M'-type dysprosium orthotantalate, (010) facet, 5.4 Å thick film
functional: PBEsol
remark: not the ground state
E_vac − EF: 5.72 eV

PdAuNiSn2 in P3m1, Sb substituting for Sn (next to 3 Ni and 3 Pd), 1 in 12
functional: r2SCAN
substitution energy: 0.34 eV

GaAl₅N₆ in No. 156
functional: PBEsol
calculated widest gap in the density of states around EF: 3.419 eV
calculated E_LUMO − E_HOMO: 3.419 eV

In2Al2PSb3 in Cm, (010) surface, 8.7 Å film
functional: LDA
ionisation energy: 5.10 eV

Ca₃Pd₂In₃Ge in No. 189, (101̄0) facet, 13.1 Å thick film
functional: HSE06
N(E) within ~0.2 eV of EF: 0.312 states/eV per atom

Ta3Nb8 in C2/m, (001) surface, 6.2 Å film
functional: HSE06
E_vac − EF: 3.69 eV

NbTi₂C₃ in No. 164, neutral interstitial hydrogen atom, 24-atom supercell, elemental reference states
functional: PBEsol
E_form: 0.96 eV

Sr₂Cu in No. 140
functional: r2SCAN+D4+SOC
remark: doubtful: it includes the strain energy of another functional's geometry
E_form: 0.11 eV per atom

delafossite copper indium oxide in No. 166, oxygen-site arsenic, 1 of 14 replaced
functional: PBEsol
calculated widest gap in the density of states around EF: 0.360 eV
calculated E_LUMO − E_HOMO: 0.000 eV

Ag2GeSeTe2 in Cmc21
functional: PET-OMAD-S (machine-learned potential)
compression modulus: 45 GPa

CoAu2Sn4 in P-1
functional: r2SCAN
N(E) within ~0.4 eV of EF: 0.475 states/eV per atom

InAl₂P₂Sb in No. 44, (100) facet, 12.3 Å thick film
functional: LDA
calculated minimum direct band gap: 0.911 eV

Zr₆NiSi₅ in No. 2, two solute atoms far from each other
functional: HISS
remark: doubtful: it includes the strain energy of another functional's geometry
energy change ΔE on forming the pair from isolated defects: 0.218 eV

ordered FeGa₀.₂Al₀.₈ in No. 123, (101) facet, 8.4 Å thick film
functional: PBEsol
avg. NN distance rNN: 2.411 Å
slab thickness between the outermost nuclei: 7.723 Å
shortest interatomic distance: 2.352 Å

RbLi2F3 in I4/mmm, (100) surface, 5.8 Å film
functional: GW (G0W0 from r2SCAN)
remark: doubtful
calculated minimum direct band gap: 9.845 eV

Cu3Au-type VPt₃, vanadium-site aluminum, 1 of 8 replaced
functional: mBEEF
N(E) within ~0.4 eV of EF: 0.794 states/eV per atom
spin polarization around the Fermi energy: 51.41 %
net spin magnetization integrated over the cell: 9.612 μ_B
highest spin magnetic moment among all atomic sites: 1.835 μ_B

Hf₇NbIn₄ in No. 8
functional: HSEsol
calculated Eg: 0.00 eV

ordered Sn₀.₅Ge₀.₂₅Si₀.₂₅ in No. 122
functional: HSE06
calculated minimum direct band gap: 0.605 eV

MnGe (manganese monogermanide) in No. 191, (101̄0) facet, 7.2 Å thick film
functional: HSE06
N(E) within ~0.2 eV of EF: 0.439 states/eV per atom
spin polarization around the Fermi energy: -7.36 %
highest spin magnetic moment among all atomic sites: 3.608 μ_B

ordered ZnSn₀.₂₅Si₀.₇₅P₂ in No. 5
functional: PET-OMAD-S (machine-learned potential)
E_form: -0.27 eV per atom

Pt₃Ag₂ in No. 166
functional: r2SCAN+SOC
remark: doubtful: it includes the strain energy of another functional's geometry
E_form: -0.03 eV per atom

NbRh₅Si in No. 123, neutral antisite rhodium on the silicon sublattice, 28-atom supercell
functional: HSE06
N(E) within ~0.4 eV of EF: 0.622 states/eV per atom

TiNb₄C₄ in No. 87, neutral antisite titanium on the niobium sublattice, 36-atom supercell
functional: HSE06
N(E) within ~0.4 eV of EF: 0.309 states/eV per atom

FeCo6Pd in P3m1, (11-20) surface, 6.3 Å film
functional: HSE06
remark: doubtful: the run may have ended in a false, metastable or unconverged electronic or spin state
magnetic moment per atom: 1.92 μ_B/atom

Ba3Al2Ge4 in C2/m, (010) surface, 8.7 Å film
functional: TASK
E_vac − EF: 2.67 eV

Ga₄NAs₂Sb in No. 121, (100) facet, 8.3 Å thick film
functional: PBEsol
calculated Eg: 0.00 eV

ordered SnGe₁.₅Si₀.₅N₄ in No. 44, germanium-site bismuth (4-fold site), 1 of 6 replaced
functional: LDA
calculated E_LUMO − E_HOMO: 0.000 eV

Pb₃SSeTe in No. 11
functional: r2SCAN+rVV10
electron band mass: 0.53 m0

Pb₂CdSe₂Te in No. 71, (010) facet, 6.1 Å thick film
functional: PBEsol
surface energy per unit area: 0.17 J/m²

Nb₃WMo₂ in No. 65, neutral antisite niobium on the molybdenum sublattice, 24-atom supercell, elemental reference states
functional: PET-OMat-S (machine-learned potential)
E_form: 0.22 eV

ordered Mg₂Sn₀.₅Si₀.₅O₄ in No. 12, neutral oxygen vacancy (next to 3 Mg and 1 Sn), 28-atom supercell, elemental reference states
functional: SCAN
remark: doubtful: it includes the strain energy of another functional's geometry
E_form: 4.96 eV

WGe2 in I4/mmm, Pb substituting for W, 11.1% Pb
functional: HSE06
N(E) within ~0.4 eV of EF: 0.217 states/eV per atom